Formula	Symmetry	System	Functional	Remark	Result
AlCu	No. 12	F at a vacancy of Cu near Cu on Al's site, replacing one 4i Al atom whose nearest neighbor is Cu at 2.43 Å, cell with β = 125°	LAK + defect scattering theory	not checked against measurements; less reliable, as a host atom has left its site	Tr(Δρ$_0$)/(3c) (c → 0) 20.2 μΩ cm per at.%
ScAl$_3$	No. 221	$\mathrm{N_{i}}$–$\mathrm{V_{Al}}$ complex	r2SCAN + defect scattering theory	not checked against measurements	residual resistivity per atomic percent in the dilute limit 20.4 μΩ cm per at.%
HfAl	Cmcm	N at a vacancy of Al near Al on Hf's site	RPBE + defect scattering theory	not checked against measurements; another form has nearly the same energy	Tr(Δρ$_0$)/(3c) (c → 0) 56.6 μΩ cm per at.%
CaAl$_2$	No. 227	$\mathrm{O_{i}}$–$\mathrm{V_{Ca}}$ complex	r2SCAN + defect scattering theory	not checked against measurements	residual resistivity per atomic percent in the dilute limit 16.2 μΩ cm per at.%
Zr3Al	Pm-3m	interstitial N next to a vacancy of Al	r2SCAN + defect scattering theory	not checked against measurements; probably only metastable against splitting into two defects	residual resistivity per atomic percent in the dilute limit 19.3 μΩ cm per at.%
AlCu$_3$	No. 59	$\mathrm{C_{i}}$–$\mathrm{V_{Al}}$ complex, with the a axis shorter than b	PBEsol + defect scattering theory	not checked against measurements; only metastable, as the same atoms are lower as a pair; another form has nearly the same energy	Tr(Δρ$_0$)/(3c) (c → 0) 11.7 μΩ cm per at.%
Pt$_2$Si	No. 139	rearranged defect that started as C on the Pt site	LAK + defect scattering theory	not checked against measurements; a host atom left its site as it relaxed	Tr(Δρ$_0$)/(3c) (c → 0) 20.6 μΩ cm per at.%
TiSi	Pnma	added Ti atom, having taken the site of one Si, which it pushed off	RPBE + defect scattering theory	not checked against measurements; only the initial slope, as a whole at.% may add far less; less reliable, as a host atom has left its site; it's magnetic in only some functionals	Tr(Δρ$_0$)/(3c) (c → 0) 118 μΩ cm per at.%
NiSi$_2$	No. 225	Cl at a vacancy of Si near Si on Ni's site	LAK + defect scattering theory	not checked against measurements; the real crystal may never be dilute in its defects	residual resistivity per atomic percent in the dilute limit 39.7 μΩ cm per at.%
CoSi2	Fm-3m	added Ga atom, having taken the site of one Co, which it pushed off	RPBE + defect scattering theory	not checked against measurements; less reliable, as a host atom has left its site; probably only metastable against splitting into two defects	residual resistivity per atomic percent in the dilute limit 15.2 μΩ cm per at.%
Hf$_2$Si	No. 140	$\mathrm{O_{i}}$–$\mathrm{V_{Hf}}$ complex	RPBE + defect scattering theory	not checked against measurements	Tr(Δρ$_0$)/(3c) (c → 0) 90.3 μΩ cm per at.%
ScAl	Pm-3m	Cl at a vacancy of Al near Al on Sc's site	RPBE + defect scattering theory	not checked against measurements; may not be converged with the cell's size; may depend on the cell's size	residual resistivity per atomic percent in the dilute limit 53.5 μΩ cm per at.%